DFT results

| Formula | Symmetry | Functional | Result |
|---|---|---|---|
| hexagonal RhZn$_5$ | P$\bar{6}$2m | r²SCAN | 4d orbital population per Rh atom (occupied states) 8.9; band center ε_4d − E$_F$ of occupied Rh states -2.34 eV; 3d orbital population per Zn atom (occupied states) 10; band center ε_3d − E$_F$ of occupied Zn states -7.71 eV |
| tetragonal Sr$_3$LaZn$_4$ | P4/mmm | r²SCAN | 5d orbital population per La atom (occupied states) 2.9; band center ε_5d − E$_F$ of occupied La states -1.52 eV; 4f orbital population per La atom (occupied states) 0.2; band center ε_4f − E$_F$ of occupied La states -0.87 eV; 3d orbital population per Zn atom (occupied states) 10; band center ε_3d − E$_F$ of occupied Zn states -7.21 eV |
| orthorhombic ordered LaGe$_{0.5}$Si$_{0.5}$ | Amm2 | r²SCAN | 5d orbital population per La atom (occupied states) 2.2; band center ε_5d − E$_F$ of occupied La states -1.91 eV; 4f orbital population per La atom (occupied states) 0.1; band center ε_4f − E$_F$ of occupied La states -1.53 eV; 4s orbital population per Ge atom (occupied states) 1.3; band center ε_4s − E$_F$ of occupied Ge states -8.36 eV |
| LiSr3SbO6 | R-3c | r²SCAN | 5s orbital population per Sb atom (occupied states) 0.7; occupied Sb 5s band center relative to the valence band maximum -6.98 eV; 5p orbital population per Sb atom (occupied states) 1.1; occupied Sb 5p band center relative to the valence band maximum -3.76 eV; 2p orbital population per O atom (occupied states) 5.2; occupied O 2p band center relative to the valence band maximum -1.52 eV |
| triclinic C$_9$H$_9$Br$_3$N$_2$O$_3$ | P$\bar{1}$ | r²SCAN+rVV10 | 2p orbital population per C atom (occupied states) 2.5; occupied C 2p band center relative to the valence band maximum -5.50 eV; 1s orbital population per H atom (occupied states) 0.6; occupied H 1s band center relative to the valence band maximum -5.91 eV; 2p orbital population per O atom (occupied states) 4.5; occupied O 2p band center relative to the valence band maximum -3.96 eV |
| trigonal LiPbCeBr$_6$ | P$\bar{3}$1c | r²SCAN+U | 6s orbital population per Pb atom (occupied states) 2.0; occupied Pb 6s band center relative to the valence band maximum -7.29 eV; 6p orbital population per Pb atom (occupied states) 1.3; 5d orbital population per Ce atom (occupied states) 1.6; 4f orbital population per Ce atom (occupied states) 1.2; occupied Ce 4f band center relative to the valence band maximum -0.13 eV |
| NiCuSn4 | P4/mmm | r²SCAN | 3d orbital population per Ni atom (occupied states) 8.9; band center ε_3d − E$_F$ of occupied Ni states -2.15 eV; 3d orbital population per Cu atom (occupied states) 9.7; band center ε_3d − E$_F$ of occupied Cu states -3.81 eV; 5s orbital population per Sn atom (occupied states) 1.5; band center ε_5s − E$_F$ of occupied Sn states -7.48 eV |
| orthorhombic Cs$_2$LiSnBr$_5$ | Cmc2$_1$ | r²SCAN+rVV10 | 5p orbital population per Cs atom (occupied states) 6.0; occupied Cs 5p band center relative to the valence band maximum -7.20 eV; 5s orbital population per Sn atom (occupied states) 2.0; occupied Sn 5s band center relative to the valence band maximum -4.84 eV; 5p orbital population per Sn atom (occupied states) 1.4; 4p orbital population per Br atom (occupied states) 5.6 |
| orthorhombic Ba$_6$Mn$_5$OS$_{15}$ | C222$_1$ | r²SCAN | 5p orbital population per Ba atom (occupied states) 6.0; occupied Ba 5p band center relative to the valence band maximum -12.37 eV; 3d orbital population per Mn atom (occupied states) 5.3; occupied Mn 3d band center relative to the valence band maximum -3.40 eV; 2p orbital population per O atom (occupied states) 5.0; occupied O 2p band center relative to the valence band maximum -3.42 eV |
| monoclinic Tb$_4$Ni$_{11}$In$_{20}$ | C2/m | r²SCAN | 5d orbital population per Tb atom (occupied states) 2.3; band center ε_5d − E$_F$ of occupied Tb states -2.41 eV; 3d orbital population per Ni atom (occupied states) 8.9; band center ε_3d − E$_F$ of occupied Ni states -1.65 eV; 5s orbital population per In atom (occupied states) 1.1; band center ε_5s − E$_F$ of occupied In states -5.93 eV |
| tetragonal La$_2$CoAgN | P4/mmm | r²SCAN | 5d orbital population per La atom (occupied states) 2.1; band center ε_5d − E$_F$ of occupied La states -2.23 eV; 4f orbital population per La atom (occupied states) 0.2; band center ε_4f − E$_F$ of occupied La states -2.02 eV; 3d orbital population per Co atom (occupied states) 7.6; band center ε_3d − E$_F$ of occupied Co states -2.30 eV |
| rhombohedral ordered GeTe$_{0.75}$Se$_{0.25}$ | R3m | r²SCAN+rVV10 | 4s orbital population per Ge atom (occupied states) 1.9; occupied Ge 4s band center relative to the valence band maximum -7.53 eV; 4p orbital population per Ge atom (occupied states) 2.2; 5s orbital population per Te atom (occupied states) 1.8; occupied Te 5s band center relative to the valence band maximum -11.60 eV; 5p orbital population per Te atom (occupied states) 4.1 |
| orthorhombic Sc$_6$CuAl$_5$ | Cmmm | r²SCAN | 3d orbital population per Sc atom (occupied states) 2.0; band center ε_3d − E$_F$ of occupied Sc states -1.77 eV; 3d orbital population per Cu atom (occupied states) 9.7; band center ε_3d − E$_F$ of occupied Cu states -3.02 eV; 3p orbital population per Al atom (occupied states) 2.5; band center ε_3p − E$_F$ of occupied Al states -2.52 eV |
| D022-ScAl3 | I4/mmm | r²SCAN | 3d orbital population per Sc atom (occupied states) 2.1; band center ε_3d − E$_F$ of occupied Sc states -1.65 eV; 3p orbital population per Al atom (occupied states) 2.2; band center ε_3p − E$_F$ of occupied Al states -3.18 eV |
| tetragonal RbTlIBr | P4/mmm | r²SCAN+rVV10 | 4p orbital population per Rb atom (occupied states) 6.0; occupied Rb 4p band center relative to the valence band maximum -9.93 eV; 6s orbital population per Tl atom (occupied states) 2.0; occupied Tl 6s band center relative to the valence band maximum -4.04 eV; 6p orbital population per Tl atom (occupied states) 0.8; 5p orbital population per I atom (occupied states) 5.6 |
| tetragonal Ta$_3$VMo$_4$ | P4/mmm | r²SCAN | 5d orbital population per Ta atom (occupied states) 3.9; band center ε_5d − E$_F$ of occupied Ta states -2.11 eV; 3d orbital population per V atom (occupied states) 3.8; band center ε_3d − E$_F$ of occupied V states -1.43 eV; 4d orbital population per Mo atom (occupied states) 5.3; band center ε_4d − E$_F$ of occupied Mo states -2.00 eV |
| monoclinic K$_3$SbO$_4$ | P2/c | r²SCAN | 2p orbital population per O atom (occupied states) 5.2; occupied O 2p band center relative to the valence band maximum -1.51 eV |
| triclinic C$_{10}$H$_9$BrO$_5$ | P$\bar{1}$ | r²SCAN+rVV10 | 2p orbital population per C atom (occupied states) 2.5; occupied C 2p band center relative to the valence band maximum -5.96 eV; 1s orbital population per H atom (occupied states) 0.6; occupied H 1s band center relative to the valence band maximum -5.83 eV; 2p orbital population per O atom (occupied states) 4.3; occupied O 2p band center relative to the valence band maximum -4.96 eV |
| tetragonal CaRh$_2$GeSi | P4/nmm | r²SCAN | 4d orbital population per Rh atom (occupied states) 8.5; band center ε_4d − E$_F$ of occupied Rh states -3.14 eV; 4s orbital population per Ge atom (occupied states) 1.4; band center ε_4s − E$_F$ of occupied Ge states -9.23 eV; 4p orbital population per Ge atom (occupied states) 2.9; band center ε_4p − E$_F$ of occupied Ge states -3.69 eV |
| Pt5Si | C2/m | r²SCAN | 5d orbital population per Pt atom (occupied states) 9.0; band center ε_5d − E$_F$ of occupied Pt states -3.49 eV; 3p orbital population per Si atom (occupied states) 2.7; band center ε_3p − E$_F$ of occupied Si states -5.60 eV |
| Ag5AuZn6 | Cmmm | r²SCAN | 4d orbital population per Ag atom (occupied states) 9.9; band center ε_4d − E$_F$ of occupied Ag states -5.43 eV; 5d orbital population per Au atom (occupied states) 9.8; band center ε_5d − E$_F$ of occupied Au states -5.19 eV; 3d orbital population per Zn atom (occupied states) 10; band center ε_3d − E$_F$ of occupied Zn states -7.88 eV |
| CsVHP3O10 | C2/c | r²SCAN+U | 5p orbital population per Cs atom (occupied states) 6.0; occupied Cs 5p band center relative to the valence band maximum -7.18 eV; 3d orbital population per V atom (occupied states) 3.0; occupied V 3d band center relative to the valence band maximum -2.11 eV; 1s orbital population per H atom (occupied states) 0.4; occupied H 1s band center relative to the valence band maximum -9.15 eV |
| tetragonal Rb$_2$BaAcF$_8$ | I$\bar{4}$m2 | r²SCAN | 5f orbital population per Ac atom (occupied states) 0.4; band center ε_5f − E$_F$ of occupied Ac states -0.88 eV; 2p orbital population per F atom (occupied states) 5.6; band center ε_2p − E$_F$ of occupied F states -0.80 eV |
| alpha-Hf | - | r²SCAN | 5d orbital population per Hf atom (occupied states) 3.0; band center ε_5d − E$_F$ of occupied Hf states -1.80 eV |
| monoclinic RbSrHgCl$_5$ | C2/c | r²SCAN+rVV10 | 4p orbital population per Rb atom (occupied states) 6.0; occupied Rb 4p band center relative to the valence band maximum -8.35 eV; 5d orbital population per Hg atom (occupied states) 10; occupied Hg 5d band center relative to the valence band maximum -4.90 eV; 3p orbital population per Cl atom (occupied states) 5.7; occupied Cl 3p band center relative to the valence band maximum -0.96 eV |
| BaW2P2 | I4/mmm | r²SCAN | 5p orbital population per Ba atom (occupied states) 6.0; band center ε_5p − E$_F$ of occupied Ba states -14.32 eV; 5d orbital population per W atom (occupied states) 5.1; band center ε_5d − E$_F$ of occupied W states -3.29 eV; 3p orbital population per P atom (occupied states) 4.0; band center ε_3p − E$_F$ of occupied P states -4.26 eV |
| monoclinic Sn$_4$SiS$_6$ | Cc | r²SCAN+rVV10 | 5s orbital population per Sn atom (occupied states) 1.8; occupied Sn 5s band center relative to the valence band maximum -5.46 eV; 5p orbital population per Sn atom (occupied states) 1.7; 3p orbital population per Si atom (occupied states) 2.2; 3p orbital population per S atom (occupied states) 4.6; occupied S 3p band center relative to the valence band maximum -3.10 eV |
| rhombohedral La$_2$Cu$_{15}$Ag$_2$ | R$\bar{3}$m | r²SCAN | 5d orbital population per La atom (occupied states) 2.4; band center ε_5d − E$_F$ of occupied La states -2.88 eV; 4f orbital population per La atom (occupied states) 0.2; band center ε_4f − E$_F$ of occupied La states -2.40 eV; 3d orbital population per Cu atom (occupied states) 9.8; band center ε_3d − E$_F$ of occupied Cu states -3.11 eV |
| CaMg14Ga | Amm2 | r²SCAN | 4s orbital population per Ga atom (occupied states) 1.8; band center ε_4s − E$_F$ of occupied Ga states -5.92 eV; 4p orbital population per Ga atom (occupied states) 3.6; band center ε_4p − E$_F$ of occupied Ga states -2.18 eV |
| rhombohedral Rb$_2$K$_2$ZnAs$_2$ | R$\bar{3}$m | r²SCAN+rVV10 | 4s orbital population per As atom (occupied states) 1.8; occupied As 4s band center relative to the valence band maximum -9.27 eV; 4p orbital population per As atom (occupied states) 4.7; occupied As 4p band center relative to the valence band maximum -0.80 eV |
| orthorhombic TaV$_3$Mn$_4$ | Pmmm | r²SCAN | 5d orbital population per Ta atom (occupied states) 4.1; band center ε_5d − E$_F$ of occupied Ta states -2.75 eV; 3d orbital population per V atom (occupied states) 3.9; band center ε_3d − E$_F$ of occupied V states -2.02 eV; 3d orbital population per Mn atom (occupied states) 5.8; band center ε_3d − E$_F$ of occupied Mn states -2.42 eV |
| triclinic PbC$_4$NH$_5$S$_2$ | P$\bar{1}$ | r²SCAN | 6p orbital population per Pb atom (occupied states) 1.4; occupied Pb 6p band center relative to the valence band maximum -2.90 eV; 2p orbital population per C atom (occupied states) 2.7; occupied C 2p band center relative to the valence band maximum -5.84 eV; 3p orbital population per S atom (occupied states) 4.3; occupied S 3p band center relative to the valence band maximum -2.77 eV |